First-principles data

Calculations on an iron atom occupying a copper lattice site (next to 8 Cu and 4 Rh) in tetragonal RhNiCu$_6$ (P4/mmm, no. 123) (site fraction 1/24) with PET-OMat-S (machine-learned potential) yield a substitution energy of -0.24 eV.
With r²SCAN+D3(BJ), we obtain for O substituting for N in Hf5Zr2N2 (C2/m) (1 in 8) (remark: doubtful: it includes the strain energy of another functional's geometry) a substitution energy of -1.69 eV.
Calculations on a bromine atom occupying a tellurium lattice site in cubic Nb$_3$Te (Pm$\bar{3}$n, no. 223) (site fraction 1/16) with DFT-HSE06 yield a substitution energy of 3.03 eV.
With DFT-HSE06, we obtain for an arsenic atom occupying a tin lattice site (8-fold site) in orthorhombic La$_2$Rh$_4$AgSn$_3$ (C222, no. 21) (site fraction 1/9) a substitution energy of -0.35 eV.
With r²SCAN+D3(BJ)-ATM+SOC, we obtain for Ga substituting for Zn in Ta2MoZn (P4/mmm) (1 in 8) (remark: doubtful: it includes the strain energy of another functional's geometry) a substitution energy of -0.56 eV.
With DFT-HSE06, we obtain for a cesium atom occupying a barium lattice site (12-fold site) in tetragonal Ba$_2$SrIn (P4mm, no. 99) (site fraction 1/16) a substitution energy of 0.45 eV.
Calculations on a silicon atom occupying an arsenic lattice site in orthorhombic Ga$_4$NPAs$_2$ (Amm2, no. 38) (site fraction 1/8) with PET-MAD-S 1.6 (machine-learned potential) yield a substitution energy of 1.34 eV.
Calculations on a nitrogen atom occupying an oxygen lattice site (site 1 of 4) in α-Cu$_2$As$_2$O$_7$ (site fraction 1/28) with MACE-MPA-0 (machine-learned potential) (remark: not the ground state) yield a substitution energy of 3.62 eV.
With DFT-HSE06, we obtain for an aluminum atom occupying a tin lattice site (site 6 of 7) in orthorhombic Sn$_7$Ge$_2$Si$_5$ (Imm2, no. 44) (site fraction 1/14) (remark: doubtful: it includes the strain energy of another functional's geometry) a substitution energy of 0.00 eV.
Calculations on a phosphorus atom occupying a sulfur lattice site in monoclinic SnS$_2$ (C2/m, no. 12) (site fraction 1/24) with r²SCAN+D3(BJ) yield a substitution energy of 1.94 eV.
Calculations on a molybdenum atom occupying a chromium lattice site (site 1 of 2) in rhombohedral HfNb$_2$Cr$_2$N$_5$ (R3m, no. 160) (site fraction 1/8) with OFR2 (remark: doubtful: it includes the strain energy of another functional's geometry) yield a substitution energy of -0.10 eV.
Calculations on an arsenic atom occupying an oxygen lattice site (site 2 of 2) in cubic Ag$_4$TeO$_4$S (P2$_1$3, no. 198) (site fraction 1/16) with r²SCAN+D3(BJ)-ATM yield a substitution energy of 3.75 eV.